First-principles data

Q: What does DFT-PBEsol give for TaP (I41md) (biaxially strained by -3% in the (100) plane)?
A: The mean atomic volume is 15.0 Å3/atom.

Q: What does DFT-HSE06 give for AlRuSr2O6 (Fm-3m) (biaxially strained by +1% in the (001) plane) (remark: not the ground state)?
A: The computed E_g is 1.80 eV.

Q: What does MACE-MPA-0 (machine-learned potential) give for C2H6Hg (P21/c) (remark: doubtful: it includes the strain energy of another functional's geometry)?
A: The formation enthalpy is -0.13 eV atom⁻¹.

Q: What does ωB97X give for C4H12F4O2Se2Sn2 (P-1) (+2.4% strain applied along the [100] axis)?
A: The computed smallest valence-to-conduction band gap at the same k-point is 9.632 eV.

Q: What does DFT-r2SCAN give for AuFeY2 (P4/mmm) (biaxially strained by +1.5% in the (001) plane)?
A: The density of states within about 0.2 eV of the Fermi energy is 0.942 states/eV per atom, the ⟨v_F⟩ is 3.632 10⁵ m/s, the spin polarization ratio near the Fermi energy is -29.98 % and the max. atomic spin moment m_s is 2.727 μ_B.

Q: What does EV93 give for Ca3BaSe4 (Imma)?
A: The electron band mass is 0.47 m0.

Task: estimate the PET-MAD-S 1.6 (machine-learned potential) result for PbSr5S6 (P-31m).
Answer: formation enthalpy -2.11 eV atom⁻¹

Q: What does RPA@PBEsol give for NiV (Amm2) (remark: doubtful: it includes the strain energy of another functional's geometry)?
A: The relative energy E_rel vs. the CsCl-type polymorph is -79.66 meV per atom.

Q: What does MS2 give for BaAl2O4 (P6322) (+2.4% uniaxial strain along [0001]) (remark: doubtful)?
A: The directionally averaged hole effective mass (harmonic mean) is 2.006 m0.

Q: What does DFT-PBEsol give for CuTiB (P-3m1)?
A: The mean atomic volume is 11.3 Å3/atom.

Q: What does DFT-PBEsol give for CuMn4Pt3 (I4/mmm) (at a pressure of 15 GPa)?
A: The computed E_g is 0.00 eV.

Q: What does r2SCAN-L give for CuPt5P (P4/mmm) (biaxially strained by -1.5% in the (001) plane)?
A: The computed E_g is 0.00 eV.

Q: What does r2SCANh give for chalcopyrite TlAgTe2 (remark: doubtful: the k-mesh, or the interpolation on it, may be too coarse)?
A: The computed smallest valence-to-conduction band gap at the same k-point is 0.171 eV.

Q: What does DFT-HSE06 give for CdCu4Sc (F-43m)?
A: The frequency of the lowest Γ-point optical mode (negative values denote imaginary frequencies) is 103.8 cm⁻¹.

Q: What does BEEF-vdW give for Sn2GeTeSe3 (P1)?
A: The computed E_g is 0.00 eV.

Q: What does DFT-r2SCAN give for Ni6SiGe (I4/mmm)?
A: The length of lattice vector a is 4.951 Å, the lattice constant c is 6.999 Å, the density is 8.766 g/cm3 and the ⟨d_NN⟩ is 2.475 Å.